First-principles data

Crystal; Symmetry; Case; Theory; Result
zinc-blende ZnS; -; under +4.5% shear between [110] and [001]; PET-OMAD-S (machine-learned potential); "strain energy 5.798 meV atom⁻¹; τ 2.155 GPa"
rutile (TiO2); -; under +1.8% shear between [110] and [001]; SCAN+rVV10; "strain energy 1.426 meV atom⁻¹; τ 2.378 GPa"
CuCd2InSe4; Cm; +1% biaxial strain in the (010) plane; r2SCAN; "strain energy 1.407 meV atom⁻¹; mean in-plane stress (negative in compression) 0.839 GPa"
tetragonal Hf2GeN4; I-42d; -2.4% [001] uniaxial strain; r2SCAN; "strain energy 6.128 meV atom⁻¹; uniaxial stress (tension positive) -6.605 GPa"
orthorhombic Al2ZrO5; Cmcm; (001) in-plane biaxial strain of -0.5%; rigid-ion Morse (force field); "strain energy 0.608 meV atom⁻¹; mean in-plane stress (negative in compression) -1.745 GPa"
anhydrite (CaSO4); Cmcm; -1.6% uniaxial strain along [100]; PBEsol; "strain energy 1.253 meV atom⁻¹; uniaxial stress (tension positive) -2.034 GPa"
rhombohedral Hg4CdSeTe4; R3m; under +3.6% shear between [11-20] and [0001]; Stillinger-Weber (force field); "strain energy 1.905 meV atom⁻¹; τ 0.521 GPa"
orthorhombic Pb2Sb2O4BrCl; Amm2; +1.6% [001] uniaxial strain; PBEsol; "strain energy 0.641 meV atom⁻¹; uniaxial stress (tension positive) 0.668 GPa"
rhombohedral Be3MgSeTe3; R3m; -2.4% [0001] uniaxial strain; PBEsol; "strain energy 4.706 meV atom⁻¹; uniaxial stress (tension positive) -2.710 GPa"
rhombohedral MgSe; R3m; +1.6% strain along the [1-100] axis, no transverse cell relaxation; PET-MAD-S 1.6+D3(BJ) (machine-learned potential); "strain energy 1.480 meV atom⁻¹; uniaxial stress (tension positive) 1.152 GPa"
tetragonal MgHgZn2Se4; P-4m2; (001) in-plane biaxial strain of -3%; r2SCAN; "strain energy 9.006 meV atom⁻¹; mean in-plane stress (negative in compression) -1.968 GPa"
MgZn3O4; Cmmm; -1.2% uniaxial strain along [100]; PET-MAD-S 1.6 (machine-learned potential); "strain energy 1.071 meV atom⁻¹; uniaxial stress (tension positive) -2.905 GPa"
monoclinic Sc3Se2S2; C2/m; (001) in-plane biaxial strain of +1%; MACE-MPA-0 (machine-learned potential); "strain energy 1.822 meV atom⁻¹; mean in-plane stress (negative in compression) 1.336 GPa"
trigonal Al2BP2As; P3m1; (10-10) in-plane biaxial strain of -1.5%; PBEsol; "strain energy 5.515 meV atom⁻¹; mean in-plane stress (negative in compression) -3.254 GPa"
tetragonal AgGaO2; I-42d; +1.2% [110] uniaxial strain; r2SCAN; "strain energy 0.452 meV atom⁻¹; uniaxial stress (tension positive) 0.888 GPa"
tetragonal Ti3Mn2Fe; P4/mmm; (001) in-plane biaxial strain of +1.5%; PET-OMat-S (machine-learned potential); "strain energy 5.833 meV atom⁻¹; mean in-plane stress (negative in compression) 4.593 GPa"
trigonal AcF2I; P-3m1; -2.4% [1-100] uniaxial strain; r²SCAN+D3(BJ); "strain energy 4.040 meV atom⁻¹; uniaxial stress (tension positive) -2.276 GPa"
Ni7Al; I4/mmm; +1.5% biaxial strain in the (100) plane, other dimensions held; EAM (force field); "strain energy 5.805 meV atom⁻¹; mean in-plane stress (negative in compression) 5.533 GPa"
trigonal BaIrRhO6; P312; +1% strain along the [0001] axis, no transverse cell relaxation; HSE06; "strain energy 0.447 meV atom⁻¹; uniaxial stress (tension positive) 0.977 GPa"
tetragonal RhPdZnAl; P4mm; +1.5% [110] uniaxial strain; PET-MAD-S 1.6 (machine-learned potential); "strain energy 1.849 meV atom⁻¹; uniaxial stress (tension positive) 2.994 GPa"
cubic InP; F-43m; under +3.6% shear between [110] and [001]; r2SCAN; "strain energy 4.834 meV atom⁻¹; τ 1.669 GPa"
W; Im-3m; +1% uniaxial strain along [111]; PET-OMat-S (machine-learned potential); "strain energy 1.761 meV atom⁻¹; uniaxial stress (tension positive) 3.407 GPa"
tetragonal Sc2InN3; I4/mmm; (001) in-plane biaxial strain of +1.5%; PBEsol; "strain energy 5.807 meV atom⁻¹; mean in-plane stress (negative in compression) 5.336 GPa"
rock-salt MgO; -; (110) in-plane biaxial strain of +2.4%; PBEsol; "strain energy 11.31 meV atom⁻¹; mean in-plane stress (negative in compression) 8.351 GPa"
orthorhombic BaS3; Aea2; +1.2% [010] uniaxial strain; OFR2; "strain energy 0.364 meV atom⁻¹; uniaxial stress (tension positive) 0.394 GPa"
rhombohedral KMg4Sb3; R-3m; (0001) in-plane biaxial strain of +3%; MACE-MPA-0+D3(BJ) (machine-learned potential); "strain energy 11.28 meV atom⁻¹; mean in-plane stress (negative in compression) 2.006 GPa"
rock-salt YN; Fm-3m; +3% strain along the [001] axis, no transverse cell relaxation; PET-OMAD-S (machine-learned potential); "strain energy 11.62 meV atom⁻¹; uniaxial stress (tension positive) 8.204 GPa"
rutile SnO2; P42/mnm; +3.6% strain along the [001] axis, no transverse cell relaxation; r2SCAN; "strain energy 19.00 meV atom⁻¹; uniaxial stress (tension positive) 13.92 GPa"
orthorhombic BeZnSeTe; Pmm2; +0.5% [001] uniaxial strain; PET-OMat-S+D3(BJ) (machine-learned potential); "strain energy 0.101 meV atom⁻¹; uniaxial stress (tension positive) 0.299 GPa"
PdAg5; Cmmm; +2.4% biaxial strain in the (100) plane, other dimensions held; EAM (force field); "strain energy 12.40 meV atom⁻¹; mean in-plane stress (negative in compression) 4.652 GPa"
TiNiGa; P-62m; +1% biaxial strain in the (10-10) plane; MACE-MPA-0 (machine-learned potential); "strain energy 1.645 meV atom⁻¹; mean in-plane stress (negative in compression) 1.853 GPa"
monoclinic ordered Ge0.125Si0.875; Cm; (001) in-plane biaxial strain of -1.6%; r2SCAN; "strain energy 6.662 meV atom⁻¹; mean in-plane stress (negative in compression) -3.323 GPa"